Calculated properties

| Crystal | Space group | System | Method | ΔE_sub [eV] |
|---|---|---|---|---|
| MgCdSSe | Pm | Br substituting for S (next to 3 Cd and 1 Mg), 1 in 8 | r2SCAN+D4 | 1.39 |
| ordered ScVGe0.5Si0.5 | #99 | arsenic incorporated on the germanium sublattice (As_{Ge}), 1-in-4 replacement | r2SCAN | -1.04 |